DFT results

PBEsol ΔSCF on r2SCAN+rVV10 geometries gives a Zr atom (in C8H26N4Zr; bonded to 4 N, and to 2 O of the surface) of reacted Zr(NMe2)4 (turned into C8H26N4Zr (with H2 from the slab, on O)) on amorphous SiO2 with 4.1 OH per nm² (coverage 0.69 per nm²) (remark: its lab check passed, but had no case like this; one small patch, and a learned potential made the glass; the surface is metastable, as it has a lower form; its calibration, in a metal, may not carry over; other products may be lower; less sure for a transition metal in a compound) a Zr 3d5/2 core-electron binding energy (CEBE) from the adsorbate-free substrate's vacuum level on a scale anchored to one measured line of 186.21 eV. RPBE gives a Ga dangling bond (backed by three N) near the interface of Si3N4 on the polar faces of Al0.25Ga0.75N (0.6 Å into the Al0.25Ga0.75N from interface 1, the metal face, (0001), of Al0.25Ga0.75N against Si3N4, total charge 0, reaction: Ga-H + HF → Ga-F + H2) (remark: one path at one site in one model; the bonds that change differ from those named; the start was held apart, and is no minimum; a doubtful saddle; no saddle lies above both ends; not checked against measurements) a forward reaction barrier of 0.00 eV. r2SCAN-D4//ωB97X-D3(BJ) predicts that gaseous Mo(acac) (name: (acetylacetonato)molybdenum) (remark: the quartet is spin-contaminated, so the true gap may differ much; a ground state's spin is unsure) has an electronic energy gap (quartet minus sextet) of -0.12 eV. PBEsol ΔSCF on r2SCAN+rVV10 geometries predicts that a surface Y atom (bonded to 5 O, and to Cl of the adsorbate; 1.1 Å below the adsorbate-free surface's top heavy atom) beside reacted MoO2Cl2 (split into ClMoO2 (on O and Y) and Cl (on Y)) on bare (111) slab of bixbyite-phase Y2O3 (surface coverage 0.52 nm⁻²) (remark: its lab check passed, but had no case like this; its calibration, in a metal, may not carry over; other products may be lower; less sure for a transition metal in a compound) has an Y 3d5/2 core-electron binding energy (CEBE) from the adsorbate-free substrate's vacuum level on a scale anchored to one measured line of 161.37 eV. HSE06 on r2SCAN+rVV10 geometries gives polar o-Hf0.5Zr0.5O2 with 6.25% of the cations replaced by Sm and 1.56% of the O sites left vacant as compensation (σ = 0, Hf15Zr15Sm2O63 SQS (one configuration), lowest path found for P reversal of 32 f.u., no constraint on the path) (remark: 4f levels left out) a theoretical band gap (at the transition state) of 5.3 eV. r2SCAN+rVV10 predicts that Cr(CO)6 on a (2×2)-O overlayer at hcp hollows on Ru(0001), θ_O = 1/4 ML (0.99 intact molecules per nm²) (remark: at best metastable, as a reacted form is lower in r2SCAN+rVV10) has a shortest bond from adsorbate Cr to surface Ru of 2.73 Å, a shortest bond from adsorbate C to surface Ru of 2.19 Å, a shortest bond from adsorbate O to surface Ru of 2.12 Å, a largest C-O bond length change upon adsorption of 0.099 Å and a largest Cr-C bond length change upon adsorption of 0.080 Å. PBEsol ΔSCF on r2SCAN+rVV10 geometries gives a surface Hf atom (bonded to 4 O, and to O of the adsorbate; 0.8 Å below the adsorbate-free surface's top heavy atom) beside intact adsorbed acetylacetone (enol) on pristine monoclinic HfO2(001) (surface coverage 0.95 nm⁻²) (remark: its lab check passed, but had no case like this; the surface is metastable, as it has a lower form; at best metastable, as a reacted form is lower; a bond of the surface opens; less sure for a transition metal in a compound) a Hf 4f7/2 relative binding energy (substrate line set to zero) of -0.22 eV. ωB97X-D3(BJ) predicts that gaseous AlMe2(SMe)⁺ (doublet, cation of: (methanethiolato)dimethylaluminium) has a Hirshfeld charge on Al of 0.67 e, a net charge on each methyl ligand from Hirshfeld population analysis of -0.07 e, a Hirshfeld charge on the methanethiolato ligand of 0.47 e, an integrated spin density on the Al atom (Hirshfeld partitioning) of 0.04, a Hirshfeld spin population on each methyl ligand of 0.01 and a Hirshfeld spin population on the methanethiolato ligand of 0.95. r2SCAN-D4//PBE0-D3(BJ) gives the gas-phase reaction Al(EtCp)(CH3)2 → Al(cyclo[C(CH2CH2)CHCHCHCH])(CH3) + CH4 (remark: the same calculation in ωB97M-V missed its lab check on main-group barriers) an activation enthalpy of an individual reaction step at 298 K of 187.1 kJ mol⁻¹. r2SCAN+rVV10 gives a GaTe monolayer of the GaSe structure type on a polar single-layer α-In2Se3 substrate (1×1 on 1×1 cells, the polar layer strained to fit) (remark: not checked against measurements) a biaxial strain of the α-In2Se3 layer of 0.90 %, a magnitude of the electrostatic potential step across a lone α-In2Se3 layer on this lattice of 1.346 V and a biaxial strain of the GaSe-type GaTe layer of 0.00 %. PBE0-D3(BJ)//ωB97X-D3(BJ) gives the appearance of O⁺ from gaseous OsOCl2 under electron impact (co-products: OsCl2 + 2 e⁻) (remark: not checked against measurements) a 0 K thermochemical limit for the reaction of 19.45 eV. r2SCAN-D4//ωB97X-D3(BJ) gives electron-impact ion-pair formation from gas-phase SnH(SiH3) yielding SnH⁺ and SiH3⁻ (remark: not checked against measurements) a 0 K thermochemical limit for the reaction of 8.24 eV. PBE0-D3(BJ) predicts that the gas-phase reaction GaCp3 + H2O → GaCp2(OH) + CpH (remark: not checked against measurements; the barrier from the reactants' complex may be much higher) has an enthalpy of activation at 298 K (one step, relative to separated reactants) of 6.1 kJ mol⁻¹ and an entropy of activation at 298 K and 1 bar (elementary step, from separated reactants) of -164 J/(mol K). r2SCAN gives cleavage through a sheet of interstitial Cu in the (111) plane of Si (space group Fd-3m) (1.95 Cu per nm² or 1 per 4 primitive cells of the plane, neutral cell, cut between atomic planes 2.36 Å apart) (remark: not checked against measurements) a change in the work of rigid separation from the pure host value, per copper atom of -0.89 eV, an ideal cleavage strength (rigid separation) of 20.2 GPa and a change in peak cohesive stress (σ_max − σ_max,pure)/σ_max,pure of -9.4 %. transition-state theory on rev-vdW-DF2//r2SCAN+rVV10 predicts that the reaction Cl* + H* → HCl(g) (recombinative desorption) at neighbouring atoms of two dimers in one row (Si-Cl and Si-H) on H-precovered Si(001)-(2×1), reaction site excepted, with one P atom as the nearest non-bonded top-layer neighbour of like type (bare P (no H), cell area 2.36 nm²) (remark: r2SCAN+rVV10 missed its lab check on barriers; a lower path may exist; the products lie above the transition state) has a log10 of the rate coefficient for crossing the barrier, in s⁻¹, at 400 °C of -6.2, a log10 of the rate coefficient for crossing the barrier, in s⁻¹, at 600 °C of -1.6, a log10 of the rate coefficient for crossing the barrier, in s⁻¹, at 800 °C of 1.3 and a log10 of the rate coefficient for crossing the barrier, in s⁻¹, at 1000 °C of 3.3. HSE06 ΔSCF on r2SCAN+rVV10 geometries predicts that a Cl atom (bonded to Ta, and to Zn of the surface) of intact adsorbed TaCl5 on bare, unpassivated amorphous InGaZnO4 (surface coverage 0.86 nm⁻²) (remark: not checked against measurements; one small patch, and a learned potential made the glass; partly dissociated, with a bond stretched by over 18%; a bond of the surface opens) has a Cl 2p3/2 core-electron binding energy shift (ΔCEBE) from Cl attached to Ta by a bond of 2.27 Å in gaseous TaCl5 of -1.20 eV. r2SCAN gives interstitial H at the coincidence interface of C54 TiSi2(001) with Ru(0001) (one solute atom per 0.79 nm², matched at 1:3 surface cells, rotated by 29.9°, Ru strained by 2% and 1.4%, with a the shortest axis and c the longest) (remark: this method missed its lab check; an idealized interface, with no sites tried inside the Ru; the conductor would break within itself first) a Rice-Wang change in work of separation per solute atom, solute on the Ru fracture surface (negative if embrittling) of -1.08 eV and a ΔW_sep (solute on the Ru fracture surface) of -0.22 J/m2. ωB97M-V//ωB97X-D3(BJ) predicts that the gas-phase dissociative ionization e⁻ + PhCN → Ph + CN⁺ + 2 e⁻ (parent molecule: benzonitrile) has a 0 K thermochemical limit for the reaction of 19.87 eV. rev-vdW-DF2 predicts that hydrogen interstitial in the subsurface region of PtSi(011) (Si-terminated) (axes b < a < c, 1.3 H atoms/nm², most stable site up to 2.37 Å deep) (remark: this method missed its lab check on pure metals; a host atom moved far off its site; reference state: run without spin, though it may be magnetic) has an E_rel with respect to H_ads of 1.54 eV. RPBE predicts that O occupying an interstitial site at the coincidence boundary between Al3Sc(111) and N-terminated TiN(111) (1 solute per 0.87 nm², 1:4 surface unit cell match, twist angle 0°, TiN strain -3.4% and -3.4%) (remark: the same calculation in r2SCAN missed its lab check; an idealized interface, with no sites tried inside the TiN; the fracture surfaces are metastable; the conductor would break within itself first) has a Rice-Wang ΔW_sep per solute, solute retained on the cleaved Al3Sc surface (< 0 embrittling) of -0.73 eV. ωB97M-V//ωB97X-D3(BJ) gives the reactant complex of the gas-phase reaction Hf(CH3O)3Cp + HOSiH2OSiH2OH → Hf(OSiH2OSiH2OH)(CH3O)3 + CpH (singlet; path: direct proton transfer from the second OH; second reactant: a molecular model of a pair of neighbouring silanols; surface modeled: silica) (remark: not checked against measurements) an enthalpy minus the summed enthalpies of the isolated reactants, all at 298 K of -81.6 kJ mol⁻¹. HSE06 gives O_i in a-In-Zn-O (In:Zn = 1:2) (at a site where it rests at charge 0 as a peroxide ion, with O bonded to Zn at 1.94 Å, In at 2.29 Å, In at 2.55 Å, and O bonded to Zn at 1.99 Å, In at 2.18 Å) (remark: a learned potential made the glass; not checked against measurements, and a related check on crystals missed; the RPA puts such levels lower in energy; one site in one model) an E_CBM - E(0/2−) of 1.14 eV. r2SCAN on r2SCAN+rVV10 geometries gives a free-standing (112) film of 8 cation layers cut from tetragonal (P42/nmc) ZrO2 (indexed on a 3.6 × 3.6 × 5.2 Å cell, bare) (remark: not checked against measurements) a polymorph energy of the bulk from which the slab was cut, measured from the monoclinic (P21/c) bulk of 79.8 meV per cation. HSE06 gives substitutional Ga on the In site in bixbyite In2O3 (charge +1, spin 1/2, on the In site with 6 O at a mean 2.18 Å, about C1 symmetry, nucleus: In with 6 O at 2.11 to 2.26 Å, 4.81 Å from the atom with the most spin) (remark: the isotropic part lacks core polarization) a ¹¹⁵In isotropic hyperfine constant of -41.3 MHz and a b(¹¹⁵In) (A∥ = a + 2b) of 1.48 MHz. ωB97M-V//ωB97X-D3(BJ) gives the gas-phase dissociation Ni(C2Me2)(CO)3⁺ → Ni(C2Me2)(CO)2 + CO⁺ (C2Me2: 2-butyne) (remark: not checked against measurements; the double hybrid and the other functionals disagree) an energy change on dissociation at 0 K of 7.88 eV. LAK on r2SCAN geometries gives a Zn atom (bonded to 3 O; to 4 O without the defect; 1.53 Å from the defect) at an O vacancy (charge 0; the missing O was bonded to 1 In, 1 Ga and 1 Zn; nearest metals Zn at 1.5 Å, Ga at 1.7 Å, In at 2.7 Å, Zn at 3.2 Å and Zn at 3.4 Å) in amorphous multicomponent oxide with In, Ga and Zn cations in a mole ratio of 5:1:6 (remark: such values missed their lab check; a learned potential made the glass; it may ionize in a larger cell) an electric quadrupole interaction constant C_Q(⁶⁷Zn) of 20.4 MHz. PBEsol ΔSCF on r2SCAN geometries gives a Zr atom (bonded to 4 O at 2.18 to 2.74 Å, 1 N at 2.19 Å and 1 Al at 3.12 Å; bonded to the added Al; 2.5 Å into the orthorhombic Hf0.5Zr0.5O2 from the electrode's outer plane that the polarization points towards) at Al on Ti's site (in the electrode's outer plane that the polarization points towards) in a stack of TiN(111)/Hf0.5Zr0.5O2/TiN(111) heterostructure with an orthorhombic Hf0.5Zr0.5O2 layer (remark: atoms' shifts narrowly missed their lab check; one small model of the interface; includes a wider rearrangement of the stack; atoms move off their sites; the stack's own moments are left out; a final state screened by an electron from the metal, up to 1 eV under the poorly screened one; the oxide's binding energies are probably too high) a Zr 3d binding energy relative to gas-phase ZrF4 (solid referenced to the Fermi level, gas to the vacuum level) of -10.13 eV. transition-state theory on optB88-vdW//r2SCAN+rVV10 (no better than guessing on published processes) predicts that the initial uptake of TiI4 with no inhibitor on bare TiN(100) substrate compared with an amorphous Si3N4 substrate exposing 4.3 NH2 and 4.3 NH sites per nm² (gas-phase precursor at a pressure of 10 Pa) (remark: r2SCAN+rVV10 missed its lab check on sticking probabilities; first steps on ideal surfaces, not a film's selectivity; one patch of a glass that a learned potential made; the slab has a lower form; this approach missed its lab check on selectivity; uptake on TiN(100) may be too high) has a lg of the uptake rate on TiN(100) relative to that on Si3N4, at 250 °C of 0.2, a lg of the uptake rate on TiN(100) relative to that on Si3N4, at 400 °C of 1.2 and a lg of the uptake rate on TiN(100) relative to that on Si3N4, at 550 °C of 2.1. harmonic transition-state theory on optB88-vdW//rev-vdW-DF2 predicts that Mo–I bond cleavage (MoI* → Mo* + I*) on the Si termination of hexagonal MoSi2(10-11) (remark: the same calculation in rev-vdW-DF2 missed its lab check on barriers; the surface itself rearranges; the saddle is mainly another motion than the bond's breaking) has a log10 k_f(200 °C) in s⁻¹ of 1.1, a log10 k_f(300 °C) in s⁻¹ of 3.1, a log10 k_f(400 °C) in s⁻¹ of 4.5 and a 300 °C reverse rate constant per site at unit coverages, log10(k/s⁻¹) of 8.3. RPBE//rev-vdW-DF2 gives adsorbed SiHF3 on Si/Ti-terminated Ti5Si3(0001) (remark: the same calculation in rev-vdW-DF2 missed its lab check; the program warned about an electronic state) a ΔE_ads (negative for stable adsorption) of -1.04 eV and a formation energy E_f with respect to gaseous HF, SiH4 and H2 of -4.56 eV. r2SCAN-D4//ωB97X-D3(BJ) predicts that the NbCl5·HN(CH3)2 adduct preceding gas-phase protolysis to Nb(N(CH3)2)Cl4 and HCl (spin singlet) (remark: not checked against measurements) has an enthalpy minus the summed enthalpies of the isolated reactants, all at 298 K of -113.3 kJ mol⁻¹. r2SCAN+rVV10 predicts that Ca-Sn co-doped wurtzite GaN with 25% Ca and 25% Sn on the cation sites (no applied stress, one SQS realization with cell contents Ga24Ca12Sn12N48) (remark: the gap is narrow, which makes responses unsure) has a mean Z* of N normal to the c axis of -2.71 e and a mean Z*_∥(N), parallel to c of -2.81 e.